When N_{B}-H_{i} in hexagonal boron nitride (measured cell parameters, net charge 0, electron spin 1/2, defect symmetry close to Cs) is calculated with r²SCAN on HSE06 geometries, the net spin magnetization summed over all B sites is 0.15 electrons, the net spin magnetization summed over all H sites is 0.01 electrons and the net spin magnetization summed over all N sites is 0.84 electrons.